Calculations on the (100) surface of tetragonal Mn2Ga5 (P4/mbm) with RPBE yield a ΔE_N (RPBE) of 0.10 eV.

Calculations on BaSr15Nb8O24N8 (Cm) with r²SCAN yield a calculated Eg of 0.96 eV.

With r²SCAN, we obtain for hexagonal La5Pb3 (P63/mcm) an elongation of the Wulff polyhedron of 1, a flatness of the equilibrium crystal shape of 1.13, a percentage of total facet area from the dominant form in the equilibrium morphology of 38 %, a weighted surface energy of the Wulff shape of 0.79 J m⁻², a formation energy at a particle size of 5 nm of -0.529 eV atom⁻¹ and a Wadell sphericity of the Wulff polyhedron of 0.95.

With r²SCAN, we obtain for triclinic MgBe3Si4N8 (P1) (spin-restricted) an E_form of -1.35 eV atom⁻¹.

With r²SCAN, we obtain for the (111) surface of cubic zinc(II) nitrate (Zn(NO3)2) (Pa-3) an E_vac − E_VBM of 8.14 eV.

Calculations on the (111) surface of orthorhombic Pd4ZnSi (Pnma) with RPBE yield a surface energy σ of 1.13 J m⁻².

Calculations on tetragonal Sc5Ni2Bi (I4/mcm) with r²SCAN (remark: the magnetic order is undecided) yield a maximum magnetic moment on an individual atom of 0.18 μ_B, a saturation magnetic polarisation Js of 0.08 T, an abs((N_↑ − N_↓)/(N_↑ + N_↓)) at EF of 27 % and an energy gain of the FM state over the most stable alternative spin configuration of 0.0 meV per magnetic atom.

With r²SCAN, we obtain for Ba3Tc2O8 (R-3m) a G of 27 GPa and an elastic modulus of 71 GPa.

Calculations on orthorhombic Ba2Sc2O5 (Pbam) with G0W0 from r2SCAN yield a calculated minimum direct gap minus fundamental gap from G0W0, excluding exciton binding of 0.13 eV.

Calculations on rhombohedral K3TlPr4Te8 (R-3m) with r2SCAN+rVV10 (remark: 4f levels left out) yield a calculated Eg of 1.44 eV.

Calculations on monoclinic CrPSe3 (C2/m) with r2SCAN+rVV10 (remark: the magnetic order is undecided) yield a net spin moment of 0.60 μB/atom.

Calculations on Ce2Mn3Cu9P7 (P-6) with r²SCAN yield a calculated Eg of 0.00 eV.

Calculations on monoclinic CoIn7Ga8Al16O48 (C2) with r2SCANh (remark: the magnetic order is undecided) yield a maximum magnetic moment on an individual atom of 3.07 μ_B and a saturation magnetic polarisation Js of 0.05 T.

Calculations on the (111) surface of cubic LaIn3 (Pm-3m) with RPBE yield a ΔE_H (RPBE) of 0.09 eV.

Calculations on trigonal Zr3Tc2Tl (P-3m1) with r²SCAN yield a ρ_calc of 9.70 g/cm3, an energy above the convex hull of competing phases of 77 meV/atom, an E_coh per atom of 5.57 eV atom⁻¹ and a DOS(EF) of 0.45 per eV per atom.

Calculations on triclinic (NO2)8Mo(AsF6)7F6 (P-1) with HSE yield a calculated Eg of 2.32 eV.

Calculations on Sc6SeS5 (C2/m) with r²SCAN yield a G of 55 GPa and an elastic modulus of 139 GPa.

With HSE, we obtain for orthorhombic Ga2GeO5 (Cmcm) a volume of 10.7 Å^3/atom.

Calculations on orthorhombic Ca2GaSn (Amm2) with r²SCAN yield a calculated Eg of 0.00 eV.

With r²SCAN, we obtain for a dilute Ag impurity in tetragonal V5SiC2 (I4/mcm) an Ag solution enthalpy of 2.61 eV, an enthalpy of solution of Ag at saturation of 2.61 eV and an Ag impurity relaxation volume Ω_rel of 6.5 Å³.

Calculations on tetragonal Mo4Cr5 (I4/mmm) with r²SCAN yield an elongation of the Wulff polyhedron of 1, a flatness of the equilibrium crystal shape of 1.01, a weighted surface energy of the Wulff shape of 2.77 J m⁻² and a formation energy at a particle size of 5 nm of 0.430 eV atom⁻¹.

Calculations on the (021) surface of Cu2HgGeTe3S (Cm) with r2SCAN+rVV10 yield a surface energy σ of 0.50 J m⁻².

Calculations on the (310) surface of CsCl-type LiPd (Pm-3m) with GGA-PBEsol yield a WF of 3.65 eV.

With r2SCAN+rVV10, we obtain for monoclinic Ba2NdAlO5 (P21) (remark: 4f moments left out) a net spin moment of 0.00 μB/atom.